G0W0@ωB97X-D3(BJ)//ωB97X-D3(BJ) gives gaseous SeEtCl (name: chloro(ethyl)selenium) (remark: not checked against measurements) a BE of occupied level 11 (levels counted from the highest, degeneracies grouped) of 22.0 eV, a BE of occupied level 12 (levels counted from the highest, degeneracies grouped) of 24.8 eV and a BE of occupied level 13 (levels counted from the highest, degeneracies grouped) of 26.1 eV.
G0W0@ωB97X-D3(BJ)//ωB97X-D3(BJ) gives gaseous SiCpMe (name: (cyclopentadienyl)(methyl)silicon) (remark: not checked against measurements) a BE of occupied level 11 (levels counted from the highest, degeneracies grouped) of 22.0 eV, a BE of occupied level 12 (levels counted from the highest, degeneracies grouped) of 22.7 eV and a BE of occupied level 13 (levels counted from the highest, degeneracies grouped) of 27.0 eV.